Simulation summary

Calculations on BaCuIn3 (I4mm) with r2SCAN yield a superconducting energy gap of 0.020 meV, a λ_L of 43 nm, a coherence length of 6600 nm, a γ (with electron-phonon mass enhancement) of 6.4 mJ/(K² mol of formula units), an electronic density of states N(E_F) for both spin directions of 0.39 per eV per atom and an ω_p of 5.4 eV. Calculations on Si2Se (No. 63) (at 300 K) with r2SCAN+rVV10 yield a median velocity of phonons carrying heat along the worst-conducting direction of 1.5 km s⁻¹ and a median lifetime of phonons carrying heat along the worst-conducting direction of 72 ps. Calculations on AlSiP (No. 156) with r2SCAN yield a high-frequency dielectric constant of 8.94, an ionic permittivity of 1.46, an index of refraction (n) of 2.99, a n_max − n_min of 0.003, an electronic zero-frequency reflectivity R(0) of 0.249 and an electronic dipole polarizability of 10.7 Å³ per formula unit. With r2SCAN and r2SCAN+rVV10, we obtain for Ga2AlSb3 (No. 119) (remark: signs depend on the cell's orientation) a r13^ion of 0.87 pm/V and a r51^ion of 0.89 pm/V.